Simulation summary

[r²SCAN on HSE06 geometries] bixbyite In2O3 [Ia-3], Al_In–Al_In complex, charge +1, spin 1/2, on the In site with 6 O at a mean 2.18 Å and the In site with 6 O at a mean 2.19 Å, about C1 symmetry, nucleus: In with 6 O at 2.13 to 2.25 Å, 3.88 Å from the atom with the most spin (remark: the isotropic part lacks core polarization): ¹¹⁵In isotropic hyperfine constant = -59.1 MHz, axial component of the ¹¹⁵In hyperfine tensor, (A∥ − a_iso)/2 = 1.84 MHz